Calculated properties

CsO₂Tl (R3̄m)
functional: WC
remark: without LO-TO splitting
highest zone-center phonon frequency: 399 cm-1

Co₅MoTi₆ (Immm)
functional: r2SCAN
remark: doubtful; without LO-TO splitting
highest zone-center phonon frequency: 320 cm-1

CoCuSn6 (R-3)
functional: r2SCAN
remark: without LO-TO splitting
highest zone-center phonon frequency: 241 cm-1

MgY4In3 (I4/mmm)
functional: PBEsol
remark: without LO-TO splitting
highest zone-center phonon frequency: 235 cm-1

CoCu7 (P21/m)
functional: r2SCAN
remark: doubtful; without LO-TO splitting
highest zone-center phonon frequency: 269 cm-1

CuTa₅W₄ (P4/mmm)
functional: PBEsol
remark: without LO-TO splitting
highest zone-center phonon frequency: 197 cm-1

S₃SrY₂ (P3̄m1)
functional: SevenNet-l3i5 (machine-learned potential)
remark: without LO-TO splitting
highest zone-center phonon frequency: 277 cm-1

Pb₃S₂Se₄Sn₃ (P3̄m1)
functional: PBEsol
remark: without LO-TO splitting
highest zone-center phonon frequency: 225 cm-1

Al₃Au₂CuHf₃ (P6̄2m)
functional: PET-MAD-S 1.6 (machine-learned potential)
remark: without LO-TO splitting
highest zone-center phonon frequency: 327 cm-1

BiInSe₃ (Pnma)
functional: SevenNet-0 (machine-learned potential)
remark: without LO-TO splitting
highest zone-center phonon frequency: 193 cm-1

ordered In₀.₈Al₀.₂P₀.₆Sb₀.₄ (I4̄m2)
functional: PBEsol
remark: without LO-TO splitting
highest zone-center phonon frequency: 337 cm-1

Zr2TiS4Se2 (Cm)
functional: rVV10
remark: without LO-TO splitting
highest zone-center phonon frequency: 321 cm-1

Se₂SnTa (P6₃/mmc)
functional: PBEsol
remark: without LO-TO splitting
highest zone-center phonon frequency: 282 cm-1

AgCuMg (P4/nmm)
functional: PBEsol
remark: without LO-TO splitting
highest zone-center phonon frequency: 261 cm-1

BiSbSe₃ (Pmn2₁)
functional: PET-OMat-S+D3(BJ) (machine-learned potential)
remark: without LO-TO splitting
highest zone-center phonon frequency: 201 cm-1

Ag3Al7 (C2/m)
functional: PBEsol
remark: without LO-TO splitting
highest zone-center phonon frequency: 330 cm-1

TiTaNb2N4 (P4mm)
functional: PBEsol
remark: without LO-TO splitting
highest zone-center phonon frequency: 614 cm-1

MgMnPd₆ (I4mm)
functional: PET-OMat-S (machine-learned potential)
remark: without LO-TO splitting
highest zone-center phonon frequency: 247 cm-1

Al₅Co₂Ni₂Ru (P4mm)
functional: MACE-MPA-0 (machine-learned potential)
remark: without LO-TO splitting
highest zone-center phonon frequency: 363 cm-1

AlAuLa (Imm2)
functional: PBEsol
remark: without LO-TO splitting
highest zone-center phonon frequency: 278 cm-1

AuGaZr (Pnma)
functional: PBEsol
remark: without LO-TO splitting
highest zone-center phonon frequency: 239 cm-1

ordered Sr₀.₃₇₅Ca₀.₆₂₅ (R3̄m)
functional: MACE-MPA-0 (machine-learned potential)
remark: without LO-TO splitting
highest zone-center phonon frequency: 144 cm-1

BrSbSr₂ (R3̄m)
functional: PBEsol
remark: without LO-TO splitting
highest zone-center phonon frequency: 137 cm-1

Br₂ClIn₂K (I4/mmm)
functional: PBEsol
remark: without LO-TO splitting
highest zone-center phonon frequency: 130 cm-1